Simulation summary

When a C atom (bonded to 3 H and S) of intact adsorbed MeSO3H on 0.25 ML O(hcp)/Ru(0001)-(2×2) (coverage 0.99 × 10¹⁴ cm⁻²) is calculated with PBEsol ΔSCF on r²SCAN+rVV10 geometries (remark: its lab check passed, but had no case like this; at best metastable, as a reacted form is lower), the C 1s core-level binding energy relative to EF (calibrated against one experimental peak) is 285.28 eV. We ran HSE06 ΔSCF on r²SCAN+rVV10 geometries on a C atom (bonded to 3 H and C) of intact adsorbed acetic acid on a-Al2O3 with OH coverage of 7.2 nm⁻² (coverage 0.90 × 10¹⁴ cm⁻²) (remark: one small patch, and a learned potential made the glass; the surface is metastable, as it has a lower form) and found that its C 1s XPS peak position on a binding-energy scale zeroed at the adsorbate-free surface's vacuum level and calibrated with one measured line is 291.29 eV.